First-principles data

Crystal	Space group	Functional	Result
MgV2S4	No. 12	rev-vdW-DF2	density of states N(E) averaged over approximately E_F ± 0.2 eV 0.553 states/eV per atom
TiNbAl	P63/mmc	r2SCAN+SOC	density of states N(E) averaged over approximately E_F ± 0.2 eV 0.422 states/eV per atom
ScTiIr2	No. 65	mBEEF	density of states N(E) averaged over approximately E_F ± 0.2 eV 0.555 states/eV per atom; mean Fermi speed 4.443 10⁵ m/s
LaNiZn4	P-6m2	SCAN	density of states N(E) averaged over approximately E_F ± 0.2 eV 0.575 states/eV per atom